According to binary-encounter-Bethe (BEB) theory on Hartree-Fock orbitals with an ωB97M-V threshold, gaseous Al(tBu)3 (name: tris(tert-butyl)aluminium) (remark: not checked against measurements) has a maximum total electron-impact ionization cross section of 35.6 Å² and an electron energy at the ionization cross section maximum of 72 eV.
According to binary-encounter-Bethe (BEB) theory on Hartree-Fock orbitals with an ωB97M-V threshold, gaseous SiH2(thf) (name: dihydrido(tetrahydrofuran)silicon) (remark: not checked against measurements) has a maximum total electron-impact ionization cross section of 15.6 Å² and an electron energy at the ionization cross section maximum of 70 eV.
According to binary-encounter-Bethe (BEB) theory on Hartree-Fock orbitals with an ωB97M-V threshold, gaseous Ru(MeCp)H (name: hydrido(methylcyclopentadienyl)ruthenium) (remark: not checked against measurements; Hartree-Fock's electronic state may differ from DFT's) has a maximum total electron-impact ionization cross section of 19.7 Å² and an electron energy at the ionization cross section maximum of 74 eV.
According to binary-encounter-Bethe (BEB) theory on Hartree-Fock orbitals with an ωB97M-V threshold, gaseous FeF (name: iron monofluoride) (remark: not checked against measurements; Hartree-Fock's electronic state may differ from DFT's; a ground state's spin is unsure) has a maximum total electron-impact ionization cross section of 4.37 Å² and an electron energy at the ionization cross section maximum of 94 eV.
At the binary-encounter-Bethe (BEB) theory on Hartree-Fock orbitals with an ωB97M-V threshold level, gaseous CF3 (name: trifluoromethyl radical) shows a maximum total electron-impact ionization cross section of 4.34 Å².
At the binary-encounter-Bethe (BEB) theory on Hartree-Fock orbitals with an ωB97M-V threshold level, gaseous GeH2(NCMe) (name: (acetonitrile)dihydridogermanium) (remark: not checked against measurements) shows a maximum total electron-impact ionization cross section of 11.0 Å² and an electron energy at the ionization cross section maximum of 63 eV.
At the binary-encounter-Bethe (BEB) theory on Hartree-Fock orbitals with an ωB97M-V threshold level, gaseous ZrO(OH)2 (name: dihydroxooxozirconium) (remark: not checked against measurements; Hartree-Fock's electronic state may differ from DFT's) shows a maximum total electron-impact ionization cross section of 9.38 Å² and an electron energy at the ionization cross section maximum of 90 eV.
At the binary-encounter-Bethe (BEB) theory on Hartree-Fock orbitals with an ωB97M-V threshold level, gaseous c-C4H2F6 (name: 1,1,2,2,3,3-hexafluorocyclobutane) (remark: its ionization threshold is unsure) shows a maximum total electron-impact ionization cross section of 11.5 Å².